Simulation summary

1. decomposition of adsorbed SiH₃N(C(CH₃)(NCH₃))(CH₃) to adsorbed SiH₂N(C(CH₃)(NCH₃))(CH₃) and adsorbed H over Ru(10-15): optB88-vdW//rev-vdW-DF2 (remark: not checked against measurements) reaction energy for separately adsorbed reactants and products -0.30 eV